Computed values

- Pd3Ta4Te16 (C2/m): r2SCAN+rVV10 shear modulus 19 GPa, tensile modulus 48 GPa
- Zr3Si (P42/n): r2SCAN+rVV10 shear modulus 60 GPa, tensile modulus 153 GPa